According to harmonic transition-state theory on RPBE//rev-vdW-DF2, the bond scission of adsorbed SiHI that gives SiH* and I* on molybdenum (321) (remark: the saddle is mainly another motion than the bond's breaking) has a log10(k1/s⁻¹), forward step, T = 200 °C of 9.3, a log10(k1/s⁻¹), forward step, T = 300 °C of 9.8, a log10(k1/s⁻¹), forward step, T = 400 °C of 10.2 and a log10 of the reverse rate constant in s⁻¹ at 300 °C, per site at unit coverages of -4.8.
At the harmonic transition-state theory on optB88-vdW//rev-vdW-DF2 level, bond scission in adsorbed N2H4 to give 2 NH2* on Rh(211) (remark: the same calculation in rev-vdW-DF2 missed its lab check on barriers) shows a log10(k1/s⁻¹), forward step, T = 200 °C of 10.9, a log10(k1/s⁻¹), forward step, T = 300 °C of 11.4, a log10(k1/s⁻¹), forward step, T = 400 °C of 11.7, a log10 of the reverse rate constant in s⁻¹ at 300 °C, per site at unit coverages of -8.0 and a log10 of the reactive sticking coefficient at 300 °C of 0.0.
According to harmonic transition-state theory on rev-vdW-DF2, the reaction Ru(cymene)(tmm)* → Ru(cymene)* + tmm* on Ru(0001) precovered with 10.1 H per nm² (1.59 nm² cell, cymene: p-cymene, tmm: trimethylenemethane) (remark: this method missed its lab check on clean surfaces' barriers; the search may have missed a lower arrangement of the layer; the path may rise further; only an estimate, as no saddle converged; may be too fast, as any rise to the separated fragments isn't counted) has a log10(k1/s⁻¹), forward step, T = 200 °C of 11.6, a log10(k1/s⁻¹), forward step, T = 300 °C of 11.8 and a log10(k1/s⁻¹), forward step, T = 400 °C of 12.0.
At the harmonic transition-state theory on r2SCAN+rVV10//rev-vdW-DF2 level, the bond scission of adsorbed CH3CH2CH2 that gives CH3CH2CH* and H* on iridium (211) (remark: the same calculation in rev-vdW-DF2 missed its lab check on barriers) shows a log10(k1/s⁻¹), forward step, T = 200 °C of 12.8, a log10(k1/s⁻¹), forward step, T = 300 °C of 12.9, a log10(k1/s⁻¹), forward step, T = 400 °C of 13.0 and a log10 of the reverse rate constant in s⁻¹ at 300 °C, per site at unit coverages of 7.4.